First-principles data

compound  symmetry  system  method  remark  result
Ba2ZrTiO6  P4/mmm  -1.5% uniaxial strain along [110]  r2SCAN meta-GGA  -  volume 13.8 Å³ per atom
ordered Cd0.5Mg0.5S  R3m  -  DFT (PBE)  doubtful: it includes the strain energy of another functional's geometry  energy of formation -1.04 eV per atom
RuFe2Pd  P4/mmm  at 8 GPa  DFT (PBE)  doubtful  density of states within about 0.4 eV of the Fermi level 1.255 states/eV per atom; largest spin moment on one atom 2.708 μB
ZrPt3Si3Ge  Pm  +1% biaxial strain in the (001) plane  PET-OMAD-S (machine-learned potential)  -  energy relative to the unstrained cell 2.162 meV/atom; mean in-plane stress, positive in tension 2.185 GPa
La5ScO9  R3  -  DFT (PBE)  -  energy of formation -3.39 eV per atom
Ti4S4SeTe3  Pm  on the lattice of Mo4S4SeTe3  PBE+D3(BJ)  -  density of states within about 0.4 eV of the Fermi level 0.600 states/eV per atom
HfNbO4  C2/m  -  DFT (PBE)  -  bulk modulus 176 GPa
CdSnO3 (cadmium metastannate)  R32  -1.5% biaxial strain in the (11-20) plane  MACE-MPA-0+D3(BJ) (machine-learned potential)  -  energy relative to the unstrained cell 3.626 meV/atom; mean in-plane stress, positive in tension -3.027 GPa